Simulation summary

* tantalum disulfide (TaS₂), neutral Ta monovacancy in a sheet, 36 atoms per supercell: GGA-PBE electronic density of states near the Fermi level (within about 0.4 eV) 0.354 states/eV per atom
* C1 Hf1 W1(112̄0) (P3m1), d_slab = 6.2 Å: r²SCAN E_vac − EF 3.41 eV
* CoNiAs2 (Pnnm), (001) surface, 7.2 Å film: GGA-PBE nearest-neighbor distance averaged over all atoms 2.327 Å, vertical distance between the film's topmost and bottommost nuclei 5.765 Å, shortest interatomic distance 2.262 Å
* SnC2Si5 (Amm2): GFN1-xTB (tight binding) calculated band gap 0.00 eV